PtBeBr₆ (No. 2) by r2SCAN → volume 30.2 Å³ per atom
Tl₂NaSbTe₃ (No. 198) by r2SCAN+rVV10 → volume 33.8 Å³ per atom
ZnRu₃ (No. 164) by r2SCAN → volume 13.6 Å³ per atom
Fe7Si3O10(OH)8 (P1) by r2SCAN+U+rVV10 → volume 10.2 Å³ per atom